{"formula": "K3Na2I5", "sg": "Immm", "case": "(010) surface, 3.4 Å film", "xc": "GAM", "EA [eV]": 1.98}
{"formula": "K2PbSeTe", "sg": "P21/m", "case": "(010) surface, 11.3 Å film", "xc": "HSE06", "EA [eV]": 2.40}
{"formula": "RbMnVBr6", "sg": "P312", "case": "(11-20) surface, 6.7 Å film", "xc": "GGA-PBEsol", "EA [eV]": 5.07}
{"formula": "orthorhombic Ga₂STe₂", "sg": "#44", "case": "(100) surface plane, 6.2 Å thin film", "xc": "GGA-PBEsol", "EA [eV]": 4.27}
{"formula": "orthorhombic CdSe₂Zn", "sg": "#31", "case": "(100) surface plane, 8.2 Å thin film", "xc": "rev-vdW-DF2", "EA [eV]": 4.33}
{"formula": "monoclinic Cl₂I₄Rb₂Zr", "sg": "#12", "case": "(001) surface plane, 6.4 Å thin film", "xc": "GGA-PBEsol", "EA [eV]": 3.90}
{"formula": "rhombohedral CdO₃Sn", "sg": "#161", "case": "(11-20) surface plane, 5.5 Å thin film", "xc": "HSE06", "EA [eV]": 4.65}
{"formula": "monoclinic FO₃PSn", "sg": "#14", "case": "2D sheet, thickness of 2 layers", "xc": "LDA", "EA [eV]": 3.27}
{"formula": "monoclinic AsI₅Pb₄", "sg": "#12", "case": "(010) surface plane, 8.9 Å thin film", "xc": "LAK", "EA [eV]": 3.67}
{"formula": "K2NaIrH6", "sg": "Fm-3m", "case": "(110) surface, 11.3 Å film", "xc": "HISS", "EA [eV]": 1.69}
{"formula": "MgVI4", "case": "sheet", "xc": "HSEsol", "EA [eV]": 2.96}
{"formula": "tetragonal Al₂AsBi", "sg": "#122", "case": "(110) surface plane, 8.5 Å thin film", "xc": "LDA", "EA [eV]": 4.19}